First-principles data

Formula	Case	Functional	dav(La–O_phosphoryl) [angstrom]	Mean lanthanum–oxygen distance for inner-sphere water ligands [angstrom]	Number of hydrogen bonds donated to outer-sphere water molecules	Number of hydrogen bonds donated to the solute by outer-shell water molecules
[La(HPO4)(H2O)7]⁺ cation in water	square antiprismatic, singlet, ligand bound by 1 phosphoryl O, protonated at phosphoryl O; ligand, in any protonation state: phosphate	B3LYP-D4/C-PCM with 12 explicit outer waters	2.479	2.655	11	8